DFT results

Al2As7In5 (space group I-4m2), neutral antisite arsenic on the indium sublattice (As_{In}) (site 1 of 3), 28-atom supercell, referenced to the pure elements
functional: HSE
remark: doubtful: it includes the strain energy of another functional's geometry
defect formation energy: 2.2 eV

MgPd4Sb3Sr2 (space group P-4m2), neutral vacancy on the antimony sublattice (V_{Sb}) (5-fold site), 30-atom supercell, referenced to the pure elements
functional: GGA-PBEsol
defect formation energy: 3.0 eV

LaPd2Y (space group P4/mmm), neutral antisite palladium on the yttrium sublattice (Pd_{Y}), 32-atom supercell, referenced to the pure elements
functional: HSE
remark: doubtful: it includes the strain energy of another functional's geometry
defect formation energy: 0.5 eV

Pt5S4Se3Te3 (space group P3m1), neutral antisite selenium on the platinum sublattice (Se_{Pt}) (site 1 of 5), 45-atom supercell, referenced to the pure elements
functional: PET-MAD-S 1.6 (machine-learned potential)
remark: doubtful: it includes the strain energy of another functional's geometry
defect formation energy: 2.3 eV

B2PAs (space group Cm), neutral As-on-P antisite, under +1.2% of biaxial strain in the (10-10) plane ({211} on the underlying cubic axes), 36-atom cell, from the pure elements
functional: DFT-LDA
remark: doubtful: it includes the strain energy of another functional's geometry
defect formation energy: 0.7 eV

La2MgY (space group C2/m), neutral antisite magnesium on the yttrium sublattice (Mg_{Y}), 32-atom supercell, referenced to the pure elements
functional: HSE
remark: doubtful: it includes the strain energy of another functional's geometry
defect formation energy: 0.1 eV

Fe4MnNi4Pt3 (space group Pmmm), neutral vacancy on the nickel sublattice (V_{Ni}) (next to 6 Fe, 2 Ni and 4 Pt), 48-atom supercell, referenced to the pure elements
functional: r2SCAN+rVV10
remark: doubtful: it includes the strain energy of another functional's geometry
defect formation energy: 1.9 eV

B3Ca4LiN6 (space group Im-3m), neutral hydrogen at an interstitial site (H_{i}), 28-atom supercell, referenced to the pure elements
functional: r²SCAN
defect formation energy: 1.9 eV

ZrIr5P (space group P4/mmm), neutral Ir-on-Zr antisite, 28-atom cell, from the pure elements
functional: HSE
remark: doubtful: it includes the strain energy of another functional's geometry
defect formation energy: 5.1 eV

HfPdSi (space group P31m), neutral vacancy on the silicon sublattice (V_{Si}) (next to 3 Hf and 6 Pd), 27-atom supercell, referenced to the pure elements
functional: WC
remark: doubtful: it includes the strain energy of another functional's geometry
defect formation energy: 1.9 eV

Ta4NiAl (space group P4/mcc), neutral He interstitial, 24-atom cell, from the pure elements
functional: PET-OMat-S (machine-learned potential)
defect formation energy: 15.4 eV

PtSc6Se5 (space group C2/m), neutral vacancy on the selenium sublattice (V_{Se}) (site 3 of 3), 36-atom supercell, referenced to the pure elements
functional: HSE
remark: doubtful: it includes the strain energy of another functional's geometry
defect formation energy: 4.5 eV

AgCl6PdTl2 (space group Fm-3m), neutral vacancy on the thallium sublattice (V_{Tl}), 40-atom supercell, referenced to the pure elements
functional: GGA-PBEsol
remark: doubtful
defect formation energy: 1.7 eV

Ta2Al (space group I41/amd), neutral N interstitial, 24-atom cell, Al-rich
functional: SevenNet-l3i5 (machine-learned potential)
defect formation energy: -2.5 eV

LiTl2FeF6 (space group Fm-3m), neutral He interstitial, 30-atom cell, from the pure elements
functional: r²SCAN
defect formation energy: 1.2 eV

TaMoCN (space group P3m1), neutral Mo vacancy (site 2 of 2), 32-atom cell, from the pure elements
functional: GGA-PBEsol
defect formation energy: 4.0 eV

C3Ge4Si5 (space group P3m1), neutral vacancy on the carbon sublattice (V_{C}) (site 2 of 3), 36-atom supercell, referenced to the pure elements
functional: SCAN
remark: doubtful: it includes the strain energy of another functional's geometry
defect formation energy: 1.2 eV

BaClN3 (space group P2_1/m), neutral vacancy on the nitrogen sublattice (V_{N}) (2-fold site), 30-atom supercell, referenced to the pure elements
functional: SevenNet-0 (machine-learned potential)
defect formation energy: -0.5 eV

RbSbTe2 (space group R-3m), neutral fluorine at an interstitial site (F_{i}), 28-atom supercell, referenced to the pure elements
functional: HSE
remark: doubtful: it includes the strain energy of another functional's geometry
defect formation energy: -2.3 eV

WIr2Rh (space group Amm2), neutral W vacancy (site 2 of 2), 32-atom cell, from the pure elements
functional: GGA-PBEsol
defect formation energy: 2.9 eV

TaTiW14 (space group Cmmm), neutral vacancy on the tungsten sublattice (V_{W}) (site 5 of 6), 32-atom supercell, referenced to the pure elements
functional: r²SCAN
defect formation energy: 4.7 eV

Ge2Mo2Ru3Si3 (space group P2/m), neutral vacancy on the germanium sublattice (V_{Ge}), 30-atom supercell, referenced to the pure elements
functional: DFT-LDA
remark: doubtful: it includes the strain energy of another functional's geometry
defect formation energy: 1.6 eV

Au3Pd (space group Pmm2), neutral hydrogen at an interstitial site (H_{i}), in the palladium-rich limit, using a cell of 32 atoms
functional: r2SCAN+SOC
remark: doubtful: it includes the strain energy of another functional's geometry
defect formation energy: 0.2 eV

Mg4O8SiTi (space group C2/m), neutral vacancy on the magnesium sublattice (V_{Mg}) (6-fold site), 28-atom supercell, referenced to the pure elements
functional: GGA-PBEsol
defect formation energy: 8.5 eV